Computed values

PBE0-D3(BJ)/SMD//B3LYP-D4 predicts that the hydrolytic scission of the Si–Si bond of the silicon model cluster SiH2(SiH3)-SiH3 in water with assistance from ethylenediamine (EDA) (3 further explicit waters, etchant at 1 mol/L, associative path) (remark: this method missed its lab check) has a ΔG of the reactant complex vs. separated reactants (25 °C) of 22.5 kJ/mol, a first transition-state free energy with respect to infinitely separated reactants (silicon–oxygen bond formation and hydrogen transfer, 25 °C) of 67.6 kJ/mol, a free-energy difference at 25 °C (first intermediate, an adduct, minus separated reactants) of 57.6 kJ/mol, a G_rel of the second TS (Si–Si bond rupture, 25 °C, zero at the isolated reactants) of 72.7 kJ/mol, a free energy of intermediate 2, with the bond cleaved and a new group on the centre, relative to the isolated reactants at 25 °C of 61.4 kJ/mol and a G(Int3) − G(separated reactants) at 25 °C (Int3: bond cleaved, new group on the centre) of 59.9 kJ/mol.
ωB97M-V/C-PCM//B3LYP-D4 gives Ti–O bond cleavage in Ti(OH)3-OTi(OH)3 (a cluster model of TiO2) by H3PO4 in aqueous solution (3 further explicit waters, etchant at 1 mol/L, a path on which the metal first binds the new group) (remark: this method missed its lab check; includes the metal's uptake of water; the metal may hold too few waters; forms with a further bridge, which can be much lower, were left out) a ΔG of the reactant complex vs. separated reactants (25 °C) of 2.9 kJ/mol, a Gibbs free energy change at 25 °C from the separated reactants to transition state 1 (Ti-O bond-forming step) of 5.3 kJ/mol, a G_rel of the 1st intermediate (intact bond, new metal-bound group other than H2O, T = 25 °C, referenced to separated reactants) of -28.1 kJ/mol, a ΔG‡(TS2) with respect to the separated reactants for Ti–O bond formation at 25 °C of -6.8 kJ/mol, a Gibbs free energy of the second intermediate (bond intact, new non-water ligand on the metal) relative to the separated reactants at 25 °C of -39.9 kJ/mol and a G(TS3, H transfer) − G(isolated reactants) at 25 °C of 4.8 kJ/mol.
ωB97M-V/SMD//B3LYP-D4 gives the acid hydrolysis of the Si–C bond in Si(OH)3-CH2SiH3 (a cluster model of SiC or SiCO) by H3O⁺ in aqueous solution (no further explicit waters, etchant at 1 mol/L, direct path with no adduct) (remark: this method missed its lab check; with so few waters the separated reactants lie too high, so the etchant seems too reactive) a ΔG of the reactant complex vs. separated reactants (25 °C) of -4.2 kJ/mol, a G(TS1) − G(separated reactants) for H transfer at 25 °C of 119.7 kJ/mol, a Gibbs energy change on forming the intermediate (bond not yet broken) from the isolated reactants at 25 °C of 83.2 kJ/mol, a Gibbs energy of the second transition state relative to the separated reactants (Si-O forms and Si-C breaks, 25 °C) of 90.9 kJ/mol and a ΔG of the product complex vs. separated reactants (25 °C) of -30.4 kJ/mol.
LC-ωPBE-D3(BJ)/SMD//B3LYP-D4 predicts that the aqueous oxidation of the Si-Si bond of SiH2(SiH3)-SiH3 (a cluster model of silicon) by H2O2 with H3O⁺ (3 further explicit waters, etchant at 1 mol/L, its parts already together, one-step oxidation) (remark: this method missed its lab check) has a ΔG of the reactant complex vs. separated reactants (25 °C) of 20.3 kJ/mol, a Gibbs energy of the transition state relative to the separated reactants (2 Si-O bonds form, Si-Si breaks, O-O breaks and 2 H transfers, 25 °C) of 161.9 kJ/mol and a ΔG of the product complex vs. separated reactants (25 °C) of -464.7 kJ/mol.
DLPNO-CCSD(T)/CBS//B3LYP-D4 plus ωB97M-V/SMD solvation predicts that the aqueous cleavage of the Si-N bond of Si(OH)3-NH2 (a cluster model of silicon nitride) by OH⁻ (3 further explicit waters, etchant at 1 mol/L, associative path) (remark: this method missed its lab check) has a ΔG of the reactant complex vs. separated reactants (25 °C) of -4.3 kJ/mol, a Gibbs free energy change at 25 °C from the separated reactants to transition state 1 (Si-O bond-forming step) of 44.3 kJ/mol, a free-energy difference at 25 °C (first intermediate, an adduct, minus separated reactants) of 16.2 kJ/mol, a ΔG of TS2 vs. separated reactants (H transfer, 25 °C) of 32.3 kJ/mol, a ΔG(IM2) relative to isolated reactants (adduct, T = 25 °C) of 5.5 kJ/mol and a G(TS3, H transfer) − G(isolated reactants) at 25 °C of 11.5 kJ/mol.
r2SCAN-D4/SMD//B3LYP-D4 predicts that Hf–O bond cleavage in Hf(OH)2F-OHf(OH)3 (a cluster model of HfO2) by H3PO4 in aqueous solution (3 further explicit waters, etchant at 1 mol/L, a path on which the metal first binds the new group) (remark: this method missed its lab check; includes the metal's uptake of water; the metal may hold too few waters; forms with a further bridge, which can be much lower, were left out) has a ΔG of the reactant complex vs. separated reactants (25 °C) of -103.5 kJ/mol, a Gibbs free energy change at 25 °C from the separated reactants to transition state 1 (Hf-O bond-forming step) of -85.4 kJ/mol, a G_rel of the 1st intermediate (intact bond, new metal-bound group other than H2O, T = 25 °C, referenced to separated reactants) of -136.3 kJ/mol, a Gibbs free energy of the second intermediate (bond intact, new non-water ligand on the metal) relative to the separated reactants at 25 °C of -81.6 kJ/mol, a G_rel of the 3rd TS (Hf-O bond-breaking step, T = 25 °C, zero at isolated reactants) of -67.6 kJ/mol and a ΔG of the product complex vs. separated reactants (25 °C) of -93.6 kJ/mol.
LC-ωPBE-D3(BJ)/SMD//B3LYP-D4 predicts that the aqueous-phase reaction of F⁻ with GeH(SiH3)F-H (SiGe cluster model) that breaks the Ge-H bond (3 further explicit waters, etchant at 1 mol/L, associative path) (remark: this method missed its lab check) has a ΔG of the reactant complex vs. separated reactants (25 °C) of 37.6 kJ/mol, a G_rel of the 1st TS (Ge–O formation with 2-fold H transfer, 25 °C, separated reactants as reference) of 63.5 kJ/mol, a G(adduct intermediate) − G(separated reactants) at 25 °C of 37.7 kJ/mol, a Gibbs energy of the second transition state relative to the separated reactants (Ge-F forms, Ge-H breaks and 2 H transfers, 25 °C) of 147.6 kJ/mol and a ΔG of the product complex vs. separated reactants (25 °C) of 4.5 kJ/mol.
PBE0-D3(BJ)/SMD//B3LYP-D4 predicts that the aqueous cleavage of the Si-O bond of Si(OH)3-OSn(OH)3 (a cluster model of a silicate of Sn) by HF with H3O⁺ (3 further explicit waters, etchant at 1 mol/L, its parts already together, associative path) (remark: this method missed its lab check; includes the metal's uptake of water; the metal may hold too few waters; forms with a further bridge, which can be much lower, were left out) has a ΔG of the reactant complex vs. separated reactants (25 °C) of -56.8 kJ/mol, a first transition-state free energy with respect to infinitely separated reactants (silicon–fluorine bond formation and hydrogen transfer, 25 °C) of -7.5 kJ/mol, a free-energy difference at 25 °C (first intermediate, an adduct, minus separated reactants) of -22.1 kJ/mol, a G(TS2, 2 H transfers) − G(separated reactants) at 25 °C of -15.8 kJ/mol, a ΔG(IM2) relative to isolated reactants (adduct, T = 25 °C) of -41.1 kJ/mol and a G_rel of the 3rd TS (Si-O bond-breaking step, T = 25 °C, zero at isolated reactants) of -22.5 kJ/mol.
r2SCAN-D4/SMD//B3LYP-D4 gives neutral Ga–O bond hydrolysis in GaF2(H2O)–OGa(OH)2(H2O) (Ga2O3 cluster model) in water (3 further explicit waters, in pure water, hydrolysis) (remark: this method missed its lab check; includes the metal's uptake of water; the metal may hold too few waters; forms with a further bridge, which can be much lower, were left out) a ΔG of the reactant complex vs. separated reactants (25 °C) of -39.1 kJ/mol, a Gibbs free energy of activation for Ga–O bond cleavage at 25 °C relative to the separated reactants of -3.8 kJ/mol and a ΔG of the product complex vs. separated reactants (25 °C) of -23.7 kJ/mol.
r2SCAN-D4/SMD//B3LYP-D4 predicts that the aqueous Si(OH)2-Si + H2O reaction (Si–Si cleavage, (100)-like edge of the H-capped Si10 cage) (3 further explicit waters, in pure water, direct path with no adduct) (remark: this method missed its lab check) has a ΔG of the reactant complex vs. separated reactants (25 °C) of 4.5 kJ/mol, a G(TS1) − G(separated reactants) for Si–O formation, Si–Si cleavage and H transfer at 25 °C of 58.5 kJ/mol, a Gibbs energy with respect to the infinitely separated reactants of the intermediate with the bond cleaved and a new group attached to the centre at 25 °C of 44.0 kJ/mol, a G(TS2, 2 H transfers) − G(separated reactants) at 25 °C of 39.1 kJ/mol and a ΔG of the product complex vs. separated reactants (25 °C) of -79.9 kJ/mol.
PBE0-D3(BJ)/SMD//B3LYP-D4 gives the Si(NH2)2F-NHSiH3 + H2O reaction in aqueous solution (Si–N cleavage, silicon nitride cluster model) (1 further explicit water, in pure water, associative path) (remark: this method missed its lab check) a ΔG of the reactant complex vs. separated reactants (25 °C) of 12.1 kJ/mol, a G_rel of the 1st TS (Si–O formation with 2-fold H transfer, 25 °C, separated reactants as reference) of 63.8 kJ/mol, a free-energy difference at 25 °C (first intermediate, an adduct, minus separated reactants) of -28.8 kJ/mol, a ΔG(IM2) relative to isolated reactants (adduct, T = 25 °C) of 36.0 kJ/mol, a Gibbs free energy change for forming the third intermediate (adduct) from the isolated reactants at 25 °C of 21.7 kJ/mol and a relative Gibbs energy of TS4 (Si-N bond breaking, 25 °C, separated reactants set to zero) of 32.5 kJ/mol.
r2SCAN-D4/SMD//B3LYP-D4 gives aqueous Ta-O scission with HF2⁻ as the etching species (TaO(OH)2-OTaO(OH)2 cluster for Ta2O5) (3 further explicit waters, etchant at 1 mol/L, a path on which the metal first binds the new group) (remark: this method missed its lab check; includes the metal's uptake of water; the metal may hold too few waters; forms with a further bridge, which can be much lower, were left out) a ΔG of the reactant complex vs. separated reactants (25 °C) of -51.3 kJ/mol, a first transition-state free energy with respect to infinitely separated reactants (tantalum–fluorine bond formation and hydrogen transfer, 25 °C) of -35.0 kJ/mol, a G_rel of the 1st intermediate (intact bond, new metal-bound group other than H2O, T = 25 °C, referenced to separated reactants) of -100.5 kJ/mol, a ΔG‡ of TS2 (Ta–F bond making with H transfer, 25 °C) measured from the separated reactants of -83.6 kJ/mol, a Gibbs free energy of the second intermediate (bond intact, new non-water ligand on the metal) relative to the separated reactants at 25 °C of -155.3 kJ/mol and a ΔG(TS3, 2 H transfers) vs. separated reactants at 25 °C of -107.5 kJ/mol.
PBE0-D3(BJ)/SMD//B3LYP-D4 predicts that the aqueous cleavage of the Ge-Ge bond of GeH2(GeH3)-GeH3 (a cluster model of germanium) by OH⁻ with N(CH3)4⁺ (3 further explicit waters, etchant at 1 mol/L, its parts already together, direct path with no adduct) (remark: this method missed its lab check) has a ΔG of the reactant complex vs. separated reactants (25 °C) of 19.4 kJ/mol, a Gibbs energy with respect to the infinitely separated reactants of the intermediate with the bond cleaved and a new group attached to the centre at 25 °C of 79.5 kJ/mol, a ΔG of TS2 vs. separated reactants (H transfer, 25 °C) of 96.7 kJ/mol and a ΔG of the product complex vs. separated reactants (25 °C) of 40.8 kJ/mol.
ωB97M-V/SMD//B3LYP-D4 gives the aqueous reaction Si(OH)3-NHSiH3 + HF + H3PO4 (Si–N cleavage, silicon nitride cluster model) (3 further explicit waters, etchant at 1 mol/L, its parts already together, associative path) (remark: this method missed its lab check) a ΔG of the reactant complex vs. separated reactants (25 °C) of 26.7 kJ/mol, a Gibbs free energy change at 25 °C from the separated reactants to transition state 1 (Si-F bond-forming step) of 42.1 kJ/mol, a G(adduct intermediate) − G(separated reactants) at 25 °C of -5.1 kJ/mol and a ΔG of the product complex vs. separated reactants (25 °C) of -48.7 kJ/mol.
LC-ωPBE-D3(BJ)/SMD//B3LYP-D4 predicts that the aqueous cleavage of the Si-C bond of SiF3-CH3 (a cluster model of a low-k organosilicate) by acid hydrolysis with H3O⁺ (1 further explicit water, etchant at 1 mol/L, associative path) (remark: this method missed its lab check; with so few waters the separated reactants lie too high, so the etchant seems too reactive) has a ΔG of the reactant complex vs. separated reactants (25 °C) of 37.3 kJ/mol, a G(adduct intermediate) − G(separated reactants) at 25 °C of 82.5 kJ/mol and a Gibbs energy of the second transition state relative to the separated reactants (Si-O forms, Si-C breaks and H transfer, 25 °C) of 202.0 kJ/mol.
ωB97M-V/C-PCM//B3LYP-D4 gives the aqueous cleavage of the Si-N bond of Si(SiH3)(NH2)2-NHSiH3 (a cluster model of silicon-rich nitride) by OH⁻ (3 further explicit waters, etchant at 1 mol/L, associative path) (remark: this method missed its lab check) a ΔG of the reactant complex vs. separated reactants (25 °C) of 37.8 kJ/mol, a Gibbs free energy change at 25 °C from the separated reactants to transition state 1 (Si-O bond-forming step) of 49.4 kJ/mol, a G(adduct intermediate) − G(separated reactants) at 25 °C of 20.1 kJ/mol, a G_rel of transition state 2 (H transfer and Si–N bond rupture, 25 °C, zero at the isolated reactants) of 55.2 kJ/mol and a ΔG of the product complex vs. separated reactants (25 °C) of -19.0 kJ/mol.